Calculations on the reaction B(C2H5)3(g) + H* → B(C2H5)2* + C2H6(g) (exchange with a surface group; the molecule's C atom bonds to the surface group's H atom, and the rest of the molecule stays on the surface) at a surface N adatom on H-terminated InN(0001)-(2×2) with N adatoms (1.30 nm² surface cell) with r2SCAN+rVV10 yield a Bader charge of the reacting N atom at the transition state of -1.60 e, a Bader charge of the reacting H atom at the transition state of 0.27 e, a Bader charge of the reacting B atom at the transition state of 2.03 e and a Bader charge of the reacting C atom at the transition state of -0.39 e.
Calculations on the reaction N-H* + VCl4 → N-VCl3* + HCl (first ligand exchange) on beta-Si3N4 (0001) surface, 6.0 NH2/nm² + 6.0 NH/nm² (1.50 nm² surface cell) with r2SCAN+rVV10 yield a Bader charge of the reacting N atom at the transition state of -1.59 e, a Bader charge of the reacting H atom at the transition state of 0.39 e, a Bader charge of the reacting V atom at the transition state of 1.88 e and a Bader charge of the reacting Cl atom at the transition state of -0.49 e.